Simulation summary

| Compound | System | Functional | Remark | Result |
|---|---|---|---|---|
| amorphous In-Zn-O with In:Zn = 2:1 | Zn atom (bonded to 4 O; 3.83 Å from the defect) at an O vacancy with one H 2.7 Å away (charge -1; as H on metal; the missing O was bonded to 3 In and 1 Zn; the metals nearest to the vacant site are In at 1.5 Å, In at 2.1 Å, Zn at 2.2 Å, In at 2.4 Å and In at 3.7 Å) | LAK on r2SCAN geometries | such values missed their lab check; a learned potential made the glass; it may ionize in a larger cell; metals trap two of the electrons, and in HSE06 such forms are almost never as stable as charge +1 | ⁶⁷Zn NMR quadrupolar coupling parameter C_Q 10.7 MHz |
| dangling-bond center As2O≡In• near the interface between Al2O3 and an In-terminated InAs(001) substrate | 0.7 Å into the InAs from interface 2, the lower cation-terminated (001) face of InAs against Al2O3, total charge 0, reaction: In• + H2O → In-OH + H | r²SCAN | one path at one site in one model; the released atom ends up bonded, not free; the products have a lower arrangement; only H's modes are counted, with one too many at the saddle; not checked against measurements | forward-barrier shift from zero-point motion with hydrogen -0.198 eV; ZPE correction to the forward barrier (D) -0.140 eV; ZPVE correction to the reverse reaction barrier with H -0.028 eV; ΔZPE of the reverse barrier with deuterium -0.020 eV; zero-point energy contribution to ΔE of reaction, with hydrogen -0.170 eV; zero-point energy correction to the reaction energy, with deuterium -0.120 eV |
| As vacancy near the Al2O3/cation-terminated In0.5Ga0.5As(001) interface | site 4.9 Å inside In0.5Ga0.5As from interface 1, where the upper (001) face of In0.5Ga0.5As, terminated by cations, meets Al2O3, with 2 Ga and 2 In nearest neighbours | HSE06 | one site in one model; one charge is only metastable; includes a wider rearrangement of the stack; not converged with the cell's size; this method missed its lab check; includes rebonding | vertical charge transition level above the In0.5Ga0.5As VBM (charge +2 → +1) 0.28 eV; reorganisation energy released in charge state +1 after vertical charge transition from +2 0.84 eV; configuration coordinate displacement ΔQ for the +2/+1 transition 12.6 amu^½ Å |
| gaseous GaCl2(iPr-amd) | name: dichloro(N,N'-diisopropylacetamidinato)gallium | binary-encounter-Bethe (BEB) theory on G0W0 levels//ωB97X-D3(BJ) | not checked against measurements | σ_ion (total, electron impact, 10 eV) 0.194 Å²; σ_ion (total, electron impact, 12 eV) 1.05 Å²; σ_ion (total, electron impact, 15 eV) 4.68 Å²; σ_ion (total, electron impact, 20 eV) 12.7 Å²; σ_ion (total, electron impact, 30 eV) 24.1 Å²; σ_ion (total, electron impact, 50 eV) 33.5 Å² |